DFT results

Ag$_{9}$BiIn$_{2}$ in P4/mmm, #123, neutral In self-interstitial, 24 atoms per supercell
functional: r2SCAN meta-GGA
maximum host-atom displacement Δr$_{max}$: 1.256 Å